Calculated properties

hafnium nitride [No. 225], bound He–vacancy pair, with the vacancy on the Hf site,, nearest neighbors of He: 6 N | RPBE on rescaled r2SCAN geometries (remark: not checked against measurements) | binding energy of interstitial He to the vacancy (positive if they attract, without zero-point energy): 3.55 eV | binding energy of interstitial He to the vacancy (positive if they attract, with zero-point energy from r2SCAN): 3.59 eV